Calculated properties

The band of the Ge-H stretch of GeH bonded to three Si (one mode per cell) at the reacting site before the step H* + H* → H2(g) (at the two atoms of one dimer (Si-H and Ge-H)) on otherwise unpassivated Si(001)-2×1 surface (A_cell = 2.4 nm²) was studied in DFT (PBEsol), where its ω_harm equals 2009 cm-1.
Within r²SCAN+rVV10, the band of the Si-C stretch of CH2 bonded to C and Si (mixed with the skeletal bend at Si bonded to C, two Cl and O; symmetric Si-O stretch of O bonded to two Si; one mode per cell) at the reacting site after the step O-H* + Si(nPr)Cl3 → O-Si(nPr)Cl2* + HCl on (101)-oriented alpha-cristobalite SiO2 with 4.9 Q3 Si-OH surface sites per nm² (A_cell = 1.6 nm²) (remark: such values missed their lab check in r2SCAN+rVV10; the product may have lower forms) is found to have an ω_harm of 786 cm-1.